| Compound | System | Theory | Remark | Reactant complex energy with respect to the isolated molecule and the empty glass [eV] |
|---|---|---|---|---|
| hydrogenated amorphous silicon carbonitride (SiCN:H) with 39% H (modelled as Si36N22C28H54) | reaction Si-CH3 + H2O → Si-OH + CH4 of one molecule with one Si-CH3 bond, at one 1.85 Å bond picked for a low product, with the attacked Si bonded to 2 N and 2 C, and the leaving C to 3 H and 1 Si at angles of 108°, 110° and 114° to the bond | r2SCAN+rVV10 | not checked against measurements; the glass is a bond-switching model | -0.46 |
| organosilicate glass (SiCOH) with CH3/Si = 2/3 (Si₂₇C₁₈O₄₅H₅₄ model) | reaction Si-CH3 + NH3 → Si-NH2 + CH4 of one molecule with one Si-CH3 bond, at one 1.83 Å bond picked for a low transition state, with the attacked Si bonded to 3 O and 1 C, and the leaving C to 3 H and 1 Si at angles of 110°, 110° and 113° to the bond | PBE0-D3(BJ) on r2SCAN+rVV10 geometries | not checked against measurements; the glass is a bond-switching model | 0.35 |
| amorphous SiO2 | reaction Si-O + CH3OH → Si-OCH3 + H-O of one molecule with one Si-O bond, at one 1.63 Å bond picked as typical, with the attacked Si bonded to 4 O, and the leaving O to 2 Si at an angle of 126° to the bond | r2SCAN on r2SCAN+rVV10 geometries | not checked against measurements; a learned potential made the glass | 0.51 |
| organosilicate glass (SiCOH) with one methyl group to three Si (modelled as Si30C10O55H30) | reaction Si-CH3 + H2 → Si-H + CH4 of one molecule with one Si-CH3 bond, at one 1.83 Å bond picked for a low product, with the attacked Si bonded to 3 O and 1 C, and the leaving C to 3 H and 1 Si at angles of 110°, 111° and 112° to the bond | r2SCAN+rVV10 | not checked against measurements; the glass is a bond-switching model | 0.22 |
| a-SiN:H with 20 at.% H (Si₄₄N₆₂H₂₆ model) | reaction Si-H + H2S → Si-SH + H2 of one molecule with one Si-H bond, at one 1.48 Å bond picked as typical, with the attacked Si bonded to 1 H and 3 N, and the leaving H to 1 Si | r2SCAN on r2SCAN+rVV10 geometries | not checked against measurements; the glass is a bond-switching model | 1.03 |
| SiBCN (amorphous, 8 at% H, model formula Si₂₈B₂₄N₅₄C₈H₁₀) | reaction Si-N + H2O → Si-OH + H-N of one molecule with one Si-N bond, at one 1.72 Å bond picked as typical, with the attacked Si bonded to 3 N and 1 C, and the leaving N to 1 B and 2 Si at angles of 108° and 117° to the bond | r2SCAN on r2SCAN+rVV10 geometries | not checked against measurements; the glass is a bond-switching model; other bonds change too; this glass's gap and easiest reactions may be those of defects | 2.07 |
| SiOCN (amorphous, 11 at% H, model formula Si₄₀O₄₀N₁₈C₁₀H₁₄) | reaction Si-C + H2 → Si-H + H-C of one molecule with one Si-C bond, at one 1.93 Å bond picked as typical, with the attacked Si bonded to 1 O, 1 N and 2 C, and the leaving C to 4 Si at angles of 102°, 107° and 113° to the bond | PBE0-D3(BJ) on r2SCAN+rVV10 geometries | not checked against measurements; the glass is a bond-switching model | 1.65 |
| a-Ta₂O₅ | reaction Ta-O + H2O → Ta-OH + H-O of one molecule with one Ta-O bond, at one 2.05 Å bond picked as typical, with the attacked Ta bonded to 6 O, and the leaving O to 3 Ta at angles of 108° and 124° to the bond | r2SCAN on r2SCAN+rVV10 geometries | not checked against measurements; a learned potential made the glass; other bonds change too; the search is unsure in glasses with a metal | 0.46 |
| amorphous Si₂₈B₆P₄O₇₅ (BPSG, 3 B : 2 P : 14 Si) | reaction P=O + NH3 → P(NH2)-OH of one molecule with one P=O bond, at one 1.45 Å bond picked as typical, with the attacked P bonded to O at 1.45, O at 1.56, O at 1.56 and O at 1.58 Å, and the double bond's O to 1 P | r2SCAN+rVV10 | not checked against measurements; the glass is a bond-switching model; other bonds change too | 0.00 |
| a-SiC:H (42 at.% H, Si₄₀C₄₄H₆₀) | reaction Si-H + HCl → Si-Cl + H2 of one molecule with one Si-H bond, at one 1.49 Å bond picked for a low transition state and for a low product, with the attacked Si bonded to 1 H and 3 C, and the leaving H to 1 Si | rev-vdW-DF2 on r2SCAN+rVV10 geometries | not checked against measurements; the glass is a bond-switching model | 0.11 |
| a-Si₂N₂O | reaction Si-O + HCl → Si-Cl + H-O of one molecule with one Si-O bond, at one 1.63 Å bond picked for a low transition state, with the attacked Si bonded to 3 O and 1 N, and the leaving O to 2 Si at an angle of 122° to the bond | rev-vdW-DF2 on r2SCAN+rVV10 geometries | not checked against measurements; a learned potential made the glass | 0.01 |
| fluorosilicate glass (SiOF) with 7 atomic percent fluorine (model composition Si₃₆F₈O₆₈) | reaction Si-O + H2O → Si-OH + H-O of one molecule with one Si-O bond, at one 1.63 Å bond picked for a low transition state and for a low product, with the attacked Si bonded to 4 O, and the leaving O to 2 Si at an angle of 123° to the bond | r2SCAN on r2SCAN+rVV10 geometries | not checked against measurements; the glass is a bond-switching model | -0.22 |